DFT results

Compound; Symmetry; System; Theory; Remark; Q (V_Ir mechanism, equilibrium, Ir-rich, from the most stable site) [eV]; Activation energy for Ir-vacancy-mediated diffusion at equilibrium under O-rich conditions, referenced to the most stable site [eV]
IrO2; P42/mnm; dissolved Bi, rich limits set by the pure elements or spontaneous vacancies, ignoring other compounds; optB86b-vdW on r2SCAN geometries; the same calculation in r2SCAN missed its lab check; 7.16; 4.32